r²SCAN run on amorphous InGaZnO4 of low density (5.53 g/cm³), In atom (bonded to 4 O and 1 H; to 5 O without the defect; 1.90 Å from the defect) at an O vacancy holding one H (charge +1; as H on metal; the missing O was bonded to 1 In, 1 Ga and 1 Zn; nearest metals Zn at 1.9 Å, In at 2.1 Å, Ga at 2.7 Å, Zn at 3.4 Å and Zn at 3.4 Å) (remark: such values missed their lab check, which had only other elements; a learned potential made the glass; includes a lasting rearrangement of the glass) finished: ¹¹⁵In NMR quadrupolar coupling parameter C_Q = -267 MHz, electric field gradient asymmetry parameter = 0.85